First-principles data

When wurtzite beryllium monoxide [No. 186] (+2% uniaxial deformation along [11-20]) is calculated with r2SCAN, the strain energy per atom is 3.207 meV per atom and the uniaxial stress (tension positive) is 7.770 GPa.

We ran SevenNet-0 (machine-learned potential) on BaSi2 (barium silicide) [No. 191] (ε_biax = -3% in the (11-20) plane) and found that its strain energy per atom is 6.428 meV per atom and its half-trace of the in-plane stress tensor (compression negative) is -1.461 GPa.

When In2Al2SbAs3 [No. 115] (+1.5% uniaxial deformation along [001]) is calculated with r2SCAN, the strain energy per atom is 1.102 meV per atom and the uniaxial stress (tension positive) is 0.889 GPa.

When HfW2O8 (hafnium tungstate) [No. 164] (ε_biax = -1.6% in the (0001) plane) is calculated with r2SCAN+D3(BJ), the strain energy per atom is 3.070 meV per atom and the half-trace of the in-plane stress tensor (compression negative) is -1.935 GPa.

We ran PBEsol on stannite copper cadmium tin selenide (+1.5% uniaxial deformation along [001]) and found that its strain energy per atom is 0.613 meV per atom and its uniaxial stress (tension positive) is 0.562 GPa.

When Sn6Si3Ge [No. 160] (+1% uniaxial deformation along [11-20]) is calculated with r2SCANh, the strain energy per atom is 1.032 meV per atom and the uniaxial stress (tension positive) is 1.115 GPa.

When CaMgSe2 [P4/mmm] (-1% biaxial strain in the (100) plane) is calculated with optB88-vdW, the strain energy per atom is 1.757 meV per atom and the half-trace of the in-plane stress tensor (compression negative) is -1.189 GPa.

We ran PBEsol on PbTe (lead monotelluride) [No. 194] (under biaxial strain of +2.4% in the (11-20) plane, other dimensions fixed) and found that its strain energy per atom is 12.29 meV per atom and its half-trace of the in-plane stress tensor (compression negative) is 2.284 GPa.

We ran r2SCAN on Cd2Hg2ZnSe5 [R3m] (+2.4% biaxial strain in the (10-10) plane, other dimensions held) and found that its strain energy per atom is 11.41 meV per atom and its half-trace of the in-plane stress tensor (compression negative) is 2.593 GPa.

When greenockite (cadmium monosulfide) (-0.75% uniaxial deformation along [1-100]) is calculated with OFR2, the strain energy per atom is 0.320 meV per atom and the uniaxial stress (tension positive) is -0.326 GPa.

We ran SCAN on NaCl-type magnesium selenide (under biaxial strain of +4.5% in the (110) plane, other dimensions fixed) and found that its strain energy per atom is 37.89 meV per atom and its half-trace of the in-plane stress tensor (compression negative) is 6.133 GPa.

We ran PBEsol on CaC2-type barium dioxide (+0.75% uniaxial deformation along [001]) and found that its strain energy per atom is 0.359 meV per atom and its uniaxial stress (tension positive) is 0.928 GPa.

We ran mBEEF on Sc3AlN4 [No. 139] (under biaxial strain of +1% in the (001) plane, other dimensions fixed) and found that its strain energy per atom is 3.336 meV per atom and its half-trace of the in-plane stress tensor (compression negative) is 4.569 GPa.

We ran PBEsol on sinoite (disilicon dinitride oxide) (shear strain of +2.25% between the [001] and [100] directions) and found that its strain energy per atom is 1.093 meV per atom and its tangential stress is 1.293 GPa.

We ran PBEsol on BaTiO3 [Amm2] (+0.75% shear strain between [001] and [010]) and found that its strain energy per atom is 0.039 meV per atom and its tangential stress is 0.178 GPa.

We ran r2SCAN on MgV2S6 [No. 12] (ε_biax = -3% in the (001) plane) and found that its strain energy per atom is 8.633 meV per atom and its half-trace of the in-plane stress tensor (compression negative) is -2.017 GPa.

We ran r2SCAN on Sc2AlN3 [No. 71] (-0.5% uniaxial deformation along [001]) and found that its strain energy per atom is 0.407 meV per atom and its uniaxial stress (tension positive) is -2.211 GPa.

We ran SOGGA on Ga5N3As2 [No. 160] (ε_biax = +2% in the (10-10) plane) and found that its strain energy per atom is 8.645 meV per atom and its half-trace of the in-plane stress tensor (compression negative) is 4.429 GPa.

When Ba3As2P4N8O6 [No. 2] (-1.2% uniaxial deformation along [001]) is calculated with r2SCAN, the strain energy per atom is 1.003 meV per atom and the uniaxial stress (tension positive) is -1.961 GPa.

When corundum V2O3 [R-3c] (-3% biaxial strain in the (10-10) plane, other dimensions held) is calculated with MACE-MPA-0 (machine-learned potential), the strain energy per atom is 26.21 meV per atom and the half-trace of the in-plane stress tensor (compression negative) is -14.31 GPa.

We ran EAM (force field) on Ru (elemental ruthenium) (+1.5% uniaxial deformation along [0001]) and found that its strain energy per atom is 3.939 meV per atom and its uniaxial stress (tension positive) is 4.321 GPa.

When CuBS2 [No. 122] (ε_biax = +1% in the (110) plane) is calculated with MS-PBEl, the strain energy per atom is 1.848 meV per atom and the half-trace of the in-plane stress tensor (compression negative) is 2.499 GPa.

When FeSeS [No. 31] (shear strain of +1.5% between the [010] and [001] directions) is calculated with r2SCAN, the strain energy per atom is 1.355 meV per atom and the tangential stress is 1.937 GPa.

We ran PET-OMat-S (machine-learned potential) on MgTe (magnesium telluride) [No. 216] (+2.4% [001] uniaxial strain, lateral dimensions fixed) and found that its strain energy per atom is 2.350 meV per atom and its uniaxial stress (tension positive) is 0.964 GPa.